DFT results

crystal, symmetry, case, method, remark, average relaxation-induced bond strain with respect to the ideal as-cut geometry [%], maximum wire width measured from nucleus to nucleus [Å]
Ru2Al3, "I4/mmm, No. 139", "isolated [110] nanowire with a diameter of 1.21 nm, made, 37 atoms per unit cell, composition Al22Ru15", r2SCAN, "magnetic here, unlike the bulk, perhaps spuriously", -1.3, 11.7